DFT (PBEsol) predicts that Pt2TiSc (space group Pmma) has a formation energy of -1.04 eV/atom.